First-principles data

Within PBEsol+D3, Cs2CdO2 (space group I4/mmm) is found to have a mean atomic volume of 26 Å³/atom.
Within DFT (r2SCAN), RbK2ReO4 (space group #82) (pressurized to 15 GPa) is found to have a lattice parameter a of 6.080 Å, a c lattice constant of 6.470 Å, a theoretical density of 5.747 g/cm3, a mean nearest-neighbour distance of 2.093 Å, a shortest K–X distance (X in the first shell) of 2.513 Å and a maximum distance from K to its first-shell neighbors of 2.556 Å.
Sc3GaInN5 (space group #44) was studied in DFT (PBEsol), where its lowest ω_opt(Γ) (< 0 if imaginary) equals 13.26 cm^-1.
TaCo2Al2 (space group #69) was studied in DFT (PBEsol), where its net magnetization equals 0.5 Bohr magnetons per atom.